Li3MnV4O12 (P1)
functional: r²SCAN+U
μ$_{0M}$: 0.29 T

Pd8SnAs2 (P-1)
functional: r2SCAN
per-atom electron population of the occupied As(4s) states: 1.6
occupied As 4s band center relative to the Fermi level: -11.97 eV
per-atom electron population of the occupied As(4p) states: 3.4
occupied As 4p band center relative to the Fermi level: -4.79 eV

RhPd$_{6}$Pt$_{5}$ (Immm, no. 71)
functional: r2SCAN
rhodium 4d density of states at the Fermi energy per eV per rhodium atom: 1.77
palladium 4d density of states at the Fermi energy per eV per palladium atom: 1.18
platinum 5d density of states at the Fermi energy per eV per platinum atom: 1.27

Mo$_{2}$Fe$_{3}$Si (P6$_{3}$/mmc, no. 194)
functional: r2SCAN
μ$_{0M}$: 1.13 T
spin polarization P at the Fermi energy: 9 %

Na$_{2}$Si$_{2}$O$_{5}$ (Pbcn, no. 60)
functional: r²SCAN with spin–orbit coupling
valence-band spin-splitting energy: 0.00 meV
valence-band spin-splitting strength α$_{v}$: 0.00 eV Å
CB spin splitting: 0.00 meV
k-linear conduction-band spin-splitting coefficient: 0.00 eV Å

KSr3BiO6 (R-3c)
functional: r2SCAN
electron DOS mass m$_{de}$: 0.48 m_0
electron effective density of states (Nc) at 300 K: 8.3e+18 cm^-3
ΔE to next CB: 0.84 eV
hole mass: 4.4 m_0
valence band DOS mass: 7.5 m_0
effective density of states in the valence band at 300 K: 5.2e+20 cm^-3

CaLaMg$_{2}$Ni (P4/mmm, no. 123)
functional: r2SCAN
unscreened plasma frequency: 3.42 eV
rms electron group velocity at E$_{F}$: 4.99 ×10⁵ m/s
ρλ: 21.8 ×10⁻¹⁶ Ω m²
smallest principal plasma frequency: 2.90 eV
ω$_{p}$,max: 4.27 eV
figure of merit ρλ along the optimal transport axis: 14.2 ×10⁻¹⁶ Ω m²

FeRh$_{2}$Zn (Fm-3m, no. 225)
functional: r2SCAN
density of states at the Fermi energy: 0.37 per eV per atom

PbReO$_{4}$Cl (Pmn2$_{1}$, no. 31)
functional: r2SCAN
per-atom electron population of the occupied O(2p) states: 4.7
DOS-weighted average of E − E$_{VBM}$ over occupied O 2p states: -2.63 eV
per-atom electron population of the occupied Cl(3p) states: 5.5
DOS-weighted average of E − E$_{VBM}$ over occupied Cl 3p states: -0.96 eV

Ti$_{2}$MoNi$_{9}$ (P4/mmm, no. 123)
functional: r2SCAN
electric field gradient V$_{zz}$ at Ti: -0.20 ×10²¹ V/m²
asymmetry parameter η of the Ti EFG tensor: 0.00
absolute value of the nuclear quadrupole coupling constant of titanium: 1.22 MHz
highest nuclear quadrupole resonance frequency of titanium: 0.261 MHz
electric field gradient V$_{zz}$ at Mo: 2.18 ×10²¹ V/m²
asymmetry parameter η of the Mo EFG tensor: 0.00

Hf$_{3}$Pt$_{4}$Bi$_{4}$ (I-42m, no. 121)
functional: r²SCAN shifted to the HSE06 gap
calculated absorption threshold measured from the band-gap energy: 0.28 eV
direct optical absorption onset E$_{onset}$ at 10 μm⁻¹: 1.31 eV
α$_{dir}$(589 nm): 34 per μm
ideal solar cell efficiency for a 0.5 μm thick absorber with direct absorption only: 12.8 %

VW$_{5}$Mo$_{2}$ (I4/mmm, no. 139)
functional: r2SCAN
absolute value of the nuclear quadrupole coupling constant of molybdenum: 0.394 MHz
highest nuclear quadrupole resonance frequency of molybdenum: 0.112 MHz

TlEu(SO$_{4}$)$_{2}$ (P2/c, no. 13)
functional: r2SCAN
enthalpy of formation: -1.92 eV per atom

LiPd$_{7}$ (Fm-3m, no. 225)
functional: r2SCAN
unscreened plasma frequency: 5.57 eV
rms electron group velocity at E$_{F}$: 3.91 ×10⁵ m/s
ρλ: 7.44 ×10⁻¹⁶ Ω m²
current spin polarisation P: -11 %

ordered Ba₀.₅Ca₀.₅InI₃ (R3, No. 146)
functional: r²SCAN+rVV10
V/N: 46.0 A^3/atom

CaZrMn$_{4}$Si$_{4}$ (P4/mmm, no. 123)
functional: r2SCAN
per-atom electron population of the occupied Zr(4d) states: 3.1
occupied Zr 4d band center relative to the Fermi level: -2.33 eV
per-atom electron population of the occupied Mn(3d) states: 5.9
occupied Mn 3d band center relative to the Fermi level: -2.17 eV
per-atom electron population of the occupied Si(3p) states: 3.2
occupied Si 3p band center relative to the Fermi level: -3.38 eV

La$_{4}$BiSe$_{2}$S (Imma, no. 74)
functional: r²SCAN+rVV10
unscreened intraband plasma energy: 2.80 eV
minimum unscreened plasma energy over polarizations: 2.70 eV
ħω of the lowest plasmon: 11.09 eV
α$_{s}$ (opaque sample): 58 %
VLT (10 nm film): 60 %
width of the energy range where the principal components of Re ε differ in sign: 0.00 eV

Sr$_{2}$NiIr$_{3}$Si$_{4}$ (P-4m2, no. 115)
functional: r2SCAN
density of states at the Fermi energy: 0.56 per eV per atom

Cr$_{2}$Se$_{9}$ (C2/c, no. 15)
functional: HSE06
calculated band-gap energy: 1.17 eV

C$_{16}$H$_{16}$N$_{4}$O$_{6}$S$_{2}$ (P-1, no. 2)
functional: r²SCAN+rVV10
shortest H–N distance: 1.03 Å
shortest C–H distance: 1.08 Å
C–C nearest-neighbor distance: 1.36 Å
shortest O–S distance: 1.45 Å

CoTe (P6$_{3}$/mmc, no. 194)
functional: r2SCAN
Re(ε) at 633 nm: 2.4
imaginary part of the dielectric function at 633 nm: 18

La5Au2Ge2 (Cmce)
functional: r2SCAN
⟨q$_{Bader}$⟩(La): 1.36 e
⟨q$_{Bader}$⟩(Au): -1.71 e
⟨q$_{Bader}$⟩(Ge): -1.69 e

Lu$_{3}$Ge$_{4}$ (Cmcm, no. 63)
functional: r2SCAN
⟨q$_{Bader}$⟩(Lu): 1.57 e
⟨q$_{Bader}$⟩(Ge): -1.17 e

Li$_{3}$Nb$_{7}$O$_{19}$ (P6$_{3}$/m, no. 176)
functional: r2SCAN
V/N: 11.6 A^3/atom

C$_{18}$H$_{17}$Cl$_{2}$NO$_{5}$ (P1, no. 1)
functional: r²SCAN+rVV10
effective mass of holes at 15° to the a-axis: 0.88 m_0
hole effective mass at 15° from the normal to the ac plane: 3.0 m_0

CrRhP (Pnma, no. 62)
functional: r2SCAN
largest local spin moment inside an integration sphere: 3.14 μ_B
total energy of the lowest non-AM ordering minus that of the lowest AM ordering: -53 meV per magnetic atom

Hg4NiF10 (C2/m)
functional: r²SCAN+U
shortest Ni–F distance: 1.98 Å
shortest Hg–F distance: 2.28 Å

La$_{6}$IrZn$_{5}$ (Cmmm, no. 65)
functional: r2SCAN
(ρλ)_max (worst transport axis): 21.2 ×10⁻¹⁶ Ω m²

RbAm2SbS8 (Cm), 121Sb Mössbauer spectrum
functional: r²SCAN+rVV10
isomer shift (IS) at the Sb site relative to InSb: -3.72 mm/s
electric quadrupole interaction parameter eQV_zz for antimony: 7.84 mm/s
electric field gradient V$_{zz}$ at Sb: -17.9 ×10²¹ V/m²
asymmetry parameter η of the Sb EFG tensor: 0.69

Y2PtAg (P21/m)
functional: r2SCAN
elastic stiffness C11: 120 GPa
elastic stiffness C12: 83.8 GPa
elastic stiffness C13: 68.0 GPa
elastic stiffness C22: 124 GPa
elastic stiffness C23: 73.6 GPa
elastic stiffness C33: 107 GPa

Ti$_{2}$GaSi$_{3}$ (Amm2, no. 38)
functional: r2SCAN
titanium 3d density of states at the Fermi energy per eV per titanium atom: 0.70
gallium 4s density of states at the Fermi energy per eV per gallium atom: 0.017
gallium 4p density of states at the Fermi energy per eV per gallium atom: 0.11
silicon 3p density of states at the Fermi energy per eV per silicon atom: 0.079

Sr8Rh3Ag2 (Cmmm)
functional: r2SCAN
lightness in the CIE L*a*b* color space: 80
CIELAB red-green coordinate a*: 2
b* coordinate in CIELAB colour space: 0.00
CIE 1976 a,b chroma: 2